r²SCAN predicts that CuMnO3 (Im-3) has a density of 5.79 g/cm³, an energy above competing phases of 344 meV/atom, a cohesive energy of 4.29 eV/atom and a states at Fermi level of 0.42 per eV per atom.
As measured, Ag2Se (P212121) has a cohesive energy of 2.91 eV per atom (heats of formation). As measured, Ag2Se (α, orthorhombic, P212121) has a density of 8.24 g/cm³ (X-ray). GGA-PBE gives Ag₂Se (I4₁32) a density of 1.42 g/cm³, an energy above competing phases of 213 meV/atom and a cohesive energy of 2.44 eV/atom.
GGA-PBE gives Ca4CuBN4 (P4/mmm) a density of 3.22 g/cm³, an energy above competing phases of -13 meV/atom and a cohesive energy of 4.77 eV/atom.
r2SCAN+U predicts that Ni₉Si₂O₁₅ (P1) has a density of 5.31 g/cm³.